Computed values

With r2SCAN+rVV10, we obtain for monoclinic C8H7NO6 (space group P2_1/m, No. 11) an enthalpy of formation of -0.60 eV/atom.
Calculations on monoclinic C8H20I4N2O2Pb (space group C2/c, No. 15) with r2SCAN+rVV10 yield an enthalpy of formation of -0.33 eV/atom.
Calculations on YScFe4B4 (space group P4/mmm) with r²SCAN yield an enthalpy of formation of -0.41 eV/atom.
Calculations on NaPbNpBr6 (space group P-31c) with r2SCAN+rVV10 yield an enthalpy of formation of -1.56 eV/atom.
Calculations on tetragonal SrPt2GaSi (space group P4/nmm, No. 129) with r²SCAN yield an enthalpy of formation of -0.94 eV/atom.
Calculations on tetragonal KLiFeBr4 (space group I-4, No. 82) with r2SCAN+U+rVV10 yield an enthalpy of formation of -1.34 eV/atom.
With r²SCAN, we obtain for hexagonal Zr3Ni2AuAl3 (space group P-62m, No. 189) an enthalpy of formation of -0.64 eV/atom.
With r²SCAN, we obtain for VCoRuRh (space group Pmmm) an enthalpy of formation of -0.18 eV/atom.
Calculations on CrVO4-type indium phosphate (space group Cmcm, No. 63) with r²SCAN yield an enthalpy of formation of -2.20 eV/atom.
With r²SCAN, we obtain for BaRuAsF (space group P4/nmm) an enthalpy of formation of -2.09 eV/atom.
With r²SCAN, we obtain for tetragonal NpMn2Ge2 (space group I4/mmm, No. 139) an enthalpy of formation of -0.51 eV/atom.
Calculations on monoclinic Rb2Pu2ZrS6 (space group C2/m, No. 12) with r2SCAN+rVV10 yield an enthalpy of formation of -1.92 eV/atom.
Calculations on tetragonal Cu2AuBr4 (space group P-42m, No. 111) with r2SCAN+rVV10 yield an enthalpy of formation of -0.23 eV/atom.
Calculations on Sr2Cu4AlSi3 (space group P-4m2) with r²SCAN yield an enthalpy of formation of -0.33 eV/atom.
Calculations on orthorhombic GdAsO (space group Imm2, No. 44) with r²SCAN yield an enthalpy of formation of -2.48 eV/atom.
With r²SCAN, we obtain for tetragonal Ba2Au3ZnIn4 (space group P-4m2, No. 115) an enthalpy of formation of -0.59 eV/atom.
Calculations on triclinic C16H9NO2S (space group P-1, No. 2) with r2SCAN+rVV10 yield an enthalpy of formation of -0.08 eV/atom.
With r²SCAN, we obtain for tetragonal MnRh4CuIn2 (space group P4/mmm, No. 123) an enthalpy of formation of -0.38 eV/atom.
Calculations on trigonal InRh2Te3 (space group P-3m1, No. 164) with r²SCAN yield an enthalpy of formation of -0.40 eV/atom.
Calculations on monoclinic Gd4B4O11F2 (space group C2/c, No. 15) with r²SCAN yield an enthalpy of formation of -3.38 eV/atom.
With r2SCAN+rVV10, we obtain for cubic cesium tin chloride an enthalpy of formation of -1.70 eV/atom.
Calculations on tetragonal Mg2Ag2Sn (space group P4/mbm, No. 127) with r²SCAN yield an enthalpy of formation of -0.10 eV/atom.
Calculations on ScHf2Co3 (space group P4/mmm) with r²SCAN yield an enthalpy of formation of -0.40 eV/atom.
Calculations on Ru2PtGa4 (space group I4/mmm) with r²SCAN yield an enthalpy of formation of -0.41 eV/atom.